Simulation summary

r2SCAN run on Ag2ZnIn2S5 in C2221 finished: formation energy = -0.65 eV per atom
r²SCANh run on Ba4Ta2O9 in P63/m finished: formation energy = -3.24 eV per atom
r2SCAN run on tetragonal YRhIn5 in P4/mmm, #123 finished: formation energy = -0.54 eV per atom
r2SCAN run on triclinic V13Re2 in P-1, #2 finished: formation energy = -0.17 eV per atom